Calculated properties

At the DFT (PBEsol) level, the (100) surface of HfTaAg (space group P4/nmm) (13.5 Å film) shows an electronic DOS in a window of about ±0.2 eV centered on the Fermi energy of 0.921 states/eV per atom. At the DFT (r2SCAN) level, monoclinic Ga3LaZn (space group P21/m, #11) shows an electronic DOS in a window of about ±0.2 eV centered on the Fermi energy of 0.314 states/eV per atom, a G_H of 41.21 GPa, a modulus of elasticity (Hill average) of 103.6 GPa, a Poisson's ratio (Voigt–Reuss–Hill average) of 0.257, a polycrystalline longitudinal sound velocity of 4.269 km/s and an aggregate shear-wave velocity V_S of 2.440 km/s. According to rev-vdW-DF2, the trigonal Ir2Pt (0001) surface (space group P-3m1, #164) (13.4 Å thick layer) has an electronic DOS in a window of about ±0.2 eV centered on the Fermi energy of 1.475 states/eV per atom. At the hybrid DFT (HSE06) level, the (100) surface of LaPdGe2Si (space group I4mm) (4.4 Å film) (remark: doubtful) shows an electronic DOS in a window of about ±0.2 eV centered on the Fermi energy of 0.398 states/eV per atom. According to DFT (PBEsol), the tetragonal HfNbPd (100) surface (space group P4/nmm, #129) (8.5 Å thick layer) has an electronic DOS in a window of about ±0.2 eV centered on the Fermi energy of 0.841 states/eV per atom. At the HISS+SOC level, rhombohedral Se6TaZr2 (space group R-3, #148) (remark: doubtful: the average over energy may be far from the value at the Fermi level itself, and can even change the other way) shows an electronic DOS in a window of about ±0.2 eV centered on the Fermi energy of 0.317 states/eV per atom. According to DFT (r2SCAN), the (100) surface of Na2Fe2OSe2 (space group I4/mmm) (6.0 Å film) has an electronic DOS in a window of about ±0.2 eV centered on the Fermi energy of 0.162 states/eV per atom, a DOS spin polarization near E_F of -87.33 % and a highest spin moment of any atom of 3.594 μB. According to N12, the hexagonal C2GeInTi4 (11-20) surface (space group P-6m2, #187) (7.7 Å thick layer) has an electronic DOS in a window of about ±0.2 eV centered on the Fermi energy of 0.628 states/eV per atom.